harmonic transition-state theory on RPBE//rev-vdW-DF2 predicts that cleavage of hydrogen from surface-bound C2H5, with C2H4 and H both staying adsorbed, on Ni2Al3(10-11) terminated by aluminum has a log10 of the rate constant of the forward reaction in s⁻¹ at 200 °C of 0.4, a log10 of the rate constant of the forward reaction in s⁻¹ at 300 °C of 2.6, a log10 of the rate constant of the forward reaction in s⁻¹ at 400 °C of 4.2 and a log10 of the backward rate constant in site⁻¹ s⁻¹ at 300 °C and unit coverages of 0.9.

harmonic transition-state theory on rev-vdW-DF2 predicts that the dissociation of Ta(CH3)* into Ta(CH2)* and H* on N-terminated ε-TaN(10-11) (remark: this method missed its lab check on barriers) has a log10 of the rate constant of the forward reaction in s⁻¹ at 200 °C of 8.2, a log10 of the rate constant of the forward reaction in s⁻¹ at 300 °C of 8.7, a log10 of the rate constant of the forward reaction in s⁻¹ at 400 °C of 9.1 and a log10 of the backward rate constant in site⁻¹ s⁻¹ at 300 °C and unit coverages of 4.4.

harmonic transition-state theory on RPBE//rev-vdW-DF2 gives the reaction Mo((CH3)3CN)(N(CH3)2)* → Mo(N(CH3)2)* + (CH3)3CN* on Mo/Si-terminated tetragonal MoSi2(110) (remark: no saddle, and the path may rise further) a log10 of the rate constant of the forward reaction in s⁻¹ at 200 °C of -0.3, a log10 of the rate constant of the forward reaction in s⁻¹ at 300 °C of 2.0, a log10 of the rate constant of the forward reaction in s⁻¹ at 400 °C of 3.6 and a log10 of the backward rate constant in site⁻¹ s⁻¹ at 300 °C and unit coverages of 2.3.

harmonic transition-state theory on rev-vdW-DF2 predicts that the reaction Al(C2H5)3* → Al(C2H5)2* + C2H5* on Al-terminated Al3Ta(110) precovered with 5.0 I per nm² (1.4 nm² cell) (remark: this method missed its lab check on clean surfaces' barriers; an adsorbed state may be short-lived; the saddle has no imaginary mode on a rigid slab; may be too fast, as any rise to the separated fragments isn't counted) has a log10 of the rate constant of the forward reaction in s⁻¹ at 200 °C of 10.3, a log10 of the rate constant of the forward reaction in s⁻¹ at 300 °C of 10.4 and a log10 of the rate constant of the forward reaction in s⁻¹ at 400 °C of 10.5.

harmonic transition-state theory on rev-vdW-DF2 gives Si2H6(a) → 2 SiH3(a) over the Si/Ti-terminated Ti5Si3(0001) facet (remark: this method missed its lab check on barriers; the program warned about an electronic state; it probably has a faster way to split; no saddle, as the path falls straight to the products) a log10 of the rate constant of the forward reaction in s⁻¹ at 200 °C of 11.9, a log10 of the rate constant of the forward reaction in s⁻¹ at 300 °C of 11.7, a log10 of the rate constant of the forward reaction in s⁻¹ at 400 °C of 11.7, a log10 of the backward rate constant in site⁻¹ s⁻¹ at 300 °C and unit coverages of -2.4 and a log10 γ at 300 °C, γ = reaction probability per gas-surface collision of 0.0.

harmonic transition-state theory on rev-vdW-DF2 predicts that the reaction cyclo[C(O)CH2CH2CHCHCH2CH2CH]* + O* → cyclo[C(O)CH2CH2CCHCH2CH2CH]* + OH* on Pt(111) (remark: this method missed its lab check on barriers) has a log₁₀(k_1/s⁻¹), forward step, per site with θ = 1 for each adsorbed reactant, T = 200 °C of 3.2, a log₁₀(k_1/s⁻¹), forward step, per site with θ = 1 for each adsorbed reactant, T = 300 °C of 5.0, a log₁₀(k_1/s⁻¹), forward step, per site with θ = 1 for each adsorbed reactant, T = 400 °C of 6.2 and a log10 of the backward rate constant in site⁻¹ s⁻¹ at 300 °C and unit coverages of 4.3.

harmonic transition-state theory on rev-vdW-DF2 gives the reaction Ir(CH2CHCHCH2)(Cp)* → Ir(cyclo[CCHCHCHCH])(CH2CHCHCH2)* + H* on Ir(111) precovered with 5.6 CO per nm² (1.61 nm² cell) (remark: this method missed its lab check on clean surfaces' barriers; the barrier may be too low, as DFT didn't follow the whole path; may be too fast, as any rise to the separated fragments isn't counted) a log10 of the rate constant of the forward reaction in s⁻¹ at 200 °C of 11.0, a log10 of the rate constant of the forward reaction in s⁻¹ at 300 °C of 11.4 and a log10 of the rate constant of the forward reaction in s⁻¹ at 400 °C of 11.6.

harmonic transition-state theory on optB88-vdW//rev-vdW-DF2 predicts that H2* dissociation to 2 H* on Ru(0001) + 1.9 hfac/nm² (1.59 nm² cell, hfac: hexafluoroacetylacetonate) (remark: the same calculation in rev-vdW-DF2 missed its lab check on clean surfaces' barriers) has a log10 of the rate constant of the forward reaction in s⁻¹ at 200 °C of 12.8, a log10 of the rate constant of the forward reaction in s⁻¹ at 300 °C of 12.9, a log10 of the rate constant of the forward reaction in s⁻¹ at 400 °C of 13.0, a log10 of the backward rate constant in site⁻¹ s⁻¹ at 300 °C and unit coverages of 6.7 and a base-10 logarithm of the reaction probability per incident gas molecule at 300 °C, if not blocked by the layer of 0.0.

harmonic transition-state theory on optB88-vdW//rev-vdW-DF2 predicts that the reaction Hf(N(CH3)2)3(NH)* → Hf(N(CH3)2)3N* + H* on Hf/N-terminated HfN(100) (remark: the same calculation in rev-vdW-DF2 missed its lab check on barriers) has a log10 of the rate constant of the forward reaction in s⁻¹ at 200 °C of -3.3, a log10 of the rate constant of the forward reaction in s⁻¹ at 300 °C of -0.5, a log10 of the rate constant of the forward reaction in s⁻¹ at 400 °C of 1.4 and a log10 of the backward rate constant in site⁻¹ s⁻¹ at 300 °C and unit coverages of -0.5.

harmonic transition-state theory on rev-vdW-DF2 gives cleavage of chlorine from surface-bound AlClF, with AlF and Cl both staying adsorbed, on NiAl(100) terminated by aluminum (remark: this method missed its lab check on barriers) a log10 of the rate constant of the forward reaction in s⁻¹ at 200 °C of 10.4, a log10 of the rate constant of the forward reaction in s⁻¹ at 300 °C of 10.9, a log10 of the rate constant of the forward reaction in s⁻¹ at 400 °C of 11.2 and a log10 of the backward rate constant in site⁻¹ s⁻¹ at 300 °C and unit coverages of 6.9.

harmonic transition-state theory on optB88-vdW//rev-vdW-DF2 predicts that Al(CH3)3F* dissociation to Al(CH3)3* + F* on the (110) face of Al-terminated D0₂₃ (ZrAl3-type) ZrAl3 (remark: the same calculation in rev-vdW-DF2 missed its lab check on barriers) has a log10 of the rate constant of the forward reaction in s⁻¹ at 200 °C of 1.2, a log10 of the rate constant of the forward reaction in s⁻¹ at 300 °C of 3.1, a log10 of the rate constant of the forward reaction in s⁻¹ at 400 °C of 4.5 and a log10 of the backward rate constant in site⁻¹ s⁻¹ at 300 °C and unit coverages of 2.8.

harmonic transition-state theory on r2SCAN+rVV10//rev-vdW-DF2 predicts that the reaction Co(Cp)* + H* → Co* + CpH* on Co/Si-terminated CoSi2(110) (remark: the same calculation in rev-vdW-DF2 missed its lab check on barriers; the saddle is only one stage's, and another may be higher; DFT didn't follow the whole path) has a log₁₀(k_1/s⁻¹), forward step, per site with θ = 1 for each adsorbed reactant, T = 200 °C of 3.0, a log₁₀(k_1/s⁻¹), forward step, per site with θ = 1 for each adsorbed reactant, T = 300 °C of 4.9, a log₁₀(k_1/s⁻¹), forward step, per site with θ = 1 for each adsorbed reactant, T = 400 °C of 6.3 and a log10 of the backward rate constant in site⁻¹ s⁻¹ at 300 °C and unit coverages of 0.8.

harmonic transition-state theory on r2SCAN+rVV10//rev-vdW-DF2 gives the reaction Cu(cod)* → Cu(cyclo[CH2CH2CHCHCH2CHCHCH])* + H* on Al/Cu-terminated η2-CuAl(001) (axes b < c < a) (cod: 1,5-cyclooctadiene) (remark: the same calculation in rev-vdW-DF2 missed its lab check on barriers; the barrier may be too low, as DFT didn't follow the whole path) a log10 of the rate constant of the forward reaction in s⁻¹ at 200 °C of 1.2, a log10 of the rate constant of the forward reaction in s⁻¹ at 300 °C of 3.3, a log10 of the rate constant of the forward reaction in s⁻¹ at 400 °C of 4.8 and a log10 of the backward rate constant in site⁻¹ s⁻¹ at 300 °C and unit coverages of 6.9.

harmonic transition-state theory on r2SCAN+rVV10//rev-vdW-DF2 predicts that the CH3CH(CH3)OH* → CH3CH(CH3)O* + H* step on the (111) facet of Rh precovered with 1.3 hfac per nm² (1.57 nm² cell, hfac: hexafluoroacetylacetonate) (remark: the same calculation in rev-vdW-DF2 missed its lab check on clean surfaces' barriers; the barrier may be too high, as the path starts above the reactants' lowest state; the slab's lower magnetic state isn't used; may be too fast, as any rise to the separated fragments isn't counted) has a log10 of the rate constant of the forward reaction in s⁻¹ at 200 °C of 3.0, a log10 of the rate constant of the forward reaction in s⁻¹ at 300 °C of 4.9 and a log10 of the rate constant of the forward reaction in s⁻¹ at 400 °C of 6.2.

harmonic transition-state theory on r2SCAN+rVV10//rev-vdW-DF2 predicts that SiHCl3(ads) → SiCl3(ads) + H(ads) over Cl-precovered (7.2 per nm²) Ru/Si-terminated RuSi(110) of the CsCl type (0.97 nm² cell) (remark: the same calculation in rev-vdW-DF2 missed its lab check on clean surfaces' barriers; the layer rearranges into a higher form than its reference, and a lower one may exist; a lower path may have been missed; DFT didn't follow the whole path; may be too fast, as any rise to the separated fragments isn't counted) has a log10 of the rate constant of the forward reaction in s⁻¹ at 200 °C of 1.2, a log10 of the rate constant of the forward reaction in s⁻¹ at 300 °C of 3.0, a log10 of the rate constant of the forward reaction in s⁻¹ at 400 °C of 4.3 and a base-10 logarithm of the reaction probability per incident gas molecule at 300 °C, if not blocked by the layer of -9.7.

harmonic transition-state theory on optB88-vdW//rev-vdW-DF2 gives the conversion of adsorbed Al(CH3)3 and adsorbed RuF5 into adsorbed Al(CH3)3F and adsorbed RuF4 on Al/Ru-terminated RuAl(110) (remark: the same calculation in rev-vdW-DF2 missed its lab check on barriers; only an estimate, as no saddle converged) a log₁₀(k_1/s⁻¹), forward step, per site with θ = 1 for each adsorbed reactant, T = 200 °C of 2.2, a log₁₀(k_1/s⁻¹), forward step, per site with θ = 1 for each adsorbed reactant, T = 300 °C of 3.8 and a log₁₀(k_1/s⁻¹), forward step, per site with θ = 1 for each adsorbed reactant, T = 400 °C of 5.0.

harmonic transition-state theory on rev-vdW-DF2 gives the Ti(CH3)Cl3* → Ti(CH2)Cl3* + H* step on Al-terminated Al3Ti(110) at a CH3CH(CH2)CH3 precoverage of 3.6 nm⁻² (1.4 nm² cell) (remark: this method missed its lab check on clean surfaces' barriers; a lower path may have been missed; may be too fast, as any rise to the separated fragments isn't counted) a log10 of the rate constant of the forward reaction in s⁻¹ at 200 °C of -2.0, a log10 of the rate constant of the forward reaction in s⁻¹ at 300 °C of 0.5, a log10 of the rate constant of the forward reaction in s⁻¹ at 400 °C of 2.2 and a base-10 logarithm of the reaction probability per incident gas molecule at 300 °C, if not blocked by the layer of -11.3.

harmonic transition-state theory on optB88-vdW//rev-vdW-DF2 gives MoOCl3(ads) → MoCl3(ads) + O(ads) on Mo(110) at a Cl precoverage of 8.0 nm⁻² (1.12 nm² cell) (remark: the same calculation in rev-vdW-DF2 missed its lab check on clean surfaces' barriers; the layer rearranges into a higher form than its reference, and a lower one may exist; may be too fast, as any rise to the separated fragments isn't counted) a log10 of the rate constant of the forward reaction in s⁻¹ at 200 °C of 3.8, a log10 of the rate constant of the forward reaction in s⁻¹ at 300 °C of 5.4, a log10 of the rate constant of the forward reaction in s⁻¹ at 400 °C of 6.5 and a base-10 logarithm of the reaction probability per incident gas molecule at 300 °C, if not blocked by the layer of -7.3.

harmonic transition-state theory on r2SCAN+rVV10//rev-vdW-DF2 predicts that the reaction AlH2(acac)* → AlH2* + acac* on Al/Cu-terminated θ-CuAl2(101) (acac: acetylacetonate) (remark: the same calculation in rev-vdW-DF2 missed its lab check on barriers; DFT didn't follow the whole path) has a log10 of the rate constant of the forward reaction in s⁻¹ at 200 °C of 2.1, a log10 of the rate constant of the forward reaction in s⁻¹ at 300 °C of 4.2, a log10 of the rate constant of the forward reaction in s⁻¹ at 400 °C of 5.7, a log10 of the backward rate constant in site⁻¹ s⁻¹ at 300 °C and unit coverages of 8.1 and a log10 γ at 300 °C, γ = reaction probability per gas-surface collision of -0.1.

harmonic transition-state theory on optB88-vdW//rev-vdW-DF2 gives the reaction W((CH3)3CN)2(N(CH3)2)2* → W((CH3)3CN)(N(CH3)2)2* + (CH3)3CN* on Si-terminated tetragonal WSi2(112) (remark: the same calculation in rev-vdW-DF2 missed its lab check on barriers) a log10 of the rate constant of the forward reaction in s⁻¹ at 200 °C of -9.3, a log10 of the rate constant of the forward reaction in s⁻¹ at 300 °C of -5.5, a log10 of the rate constant of the forward reaction in s⁻¹ at 400 °C of -2.8, a log10 of the backward rate constant in site⁻¹ s⁻¹ at 300 °C and unit coverages of -14.5 and a log10 γ at 300 °C, γ = reaction probability per gas-surface collision of -1.1.

harmonic transition-state theory on rev-vdW-DF2 gives the reaction Ni(CH2CHCH2)2* → Ni(CH2CHCH2)* + CH2CHCH2* on Ni-terminated δ-Ni2Si(100) (axes b < a < c) precovered with 2.9 N(CH3)2 per nm² (1.05 nm² cell) (remark: this method missed its lab check on clean surfaces' barriers; the layer rearranges into a higher form than its reference, and a lower one may exist; an adsorbed state may be short-lived; DFT didn't follow the whole path; may be too fast, as any rise to the separated fragments isn't counted) a log10 of the rate constant of the forward reaction in s⁻¹ at 200 °C of 9.5, a log10 of the rate constant of the forward reaction in s⁻¹ at 300 °C of 10.1 and a log10 of the rate constant of the forward reaction in s⁻¹ at 400 °C of 10.5.

harmonic transition-state theory on r2SCAN+rVV10//rev-vdW-DF2 gives the reaction N2H4* + I* → NH2NH* + HI* on Mo/N-terminated β-Mo2N(001) (remark: the same calculation in rev-vdW-DF2 missed its lab check on barriers) a log₁₀(k_1/s⁻¹), forward step, per site with θ = 1 for each adsorbed reactant, T = 200 °C of -8.2, a log₁₀(k_1/s⁻¹), forward step, per site with θ = 1 for each adsorbed reactant, T = 300 °C of -4.4, a log₁₀(k_1/s⁻¹), forward step, per site with θ = 1 for each adsorbed reactant, T = 400 °C of -1.8 and a log10 of the backward rate constant in site⁻¹ s⁻¹ at 300 °C and unit coverages of 10.0.

harmonic transition-state theory on optB88-vdW//rev-vdW-DF2 gives adsorbed SiH3Cl → adsorbed SiH2Cl + adsorbed H on Ni/Si-terminated NiSi(111) bearing 1.9 Me-amd ligands per nm² (1.54 nm² cell, Me-amd: N,N'-dimethylacetamidinate) (remark: the same calculation in rev-vdW-DF2 missed its lab check on clean surfaces' barriers; an adsorbed state may be short-lived; the layer rearranges into a higher form than its reference, and a lower one may exist; the search may have missed a lower arrangement of the layer; the barrier may be too low, as DFT didn't follow the whole path; getting through the layer probably has a higher barrier) a log10 of the rate constant of the forward reaction in s⁻¹ at 200 °C of 9.5, a log10 of the rate constant of the forward reaction in s⁻¹ at 300 °C of 9.8 and a log10 of the rate constant of the forward reaction in s⁻¹ at 400 °C of 10.1.

harmonic transition-state theory on r2SCAN+rVV10//rev-vdW-DF2 predicts that the H-elimination step SiH3OCH(CH2N(CH3)2)(CH3)(ad) → SiH2OCH(CH2N(CH3)2)(CH3)(ad) + H(ad) on Ni(111) (remark: the same calculation in rev-vdW-DF2 missed its lab check on barriers; the path may rise further; it probably has a faster way to split; only an estimate, as no saddle converged) has a log10 of the rate constant of the forward reaction in s⁻¹ at 200 °C of 10.5, a log10 of the rate constant of the forward reaction in s⁻¹ at 300 °C of 10.8, a log10 of the rate constant of the forward reaction in s⁻¹ at 400 °C of 10.9, a log10 of the backward rate constant in site⁻¹ s⁻¹ at 300 °C and unit coverages of -7.5 and a log10 γ at 300 °C, γ = reaction probability per gas-surface collision of 0.0.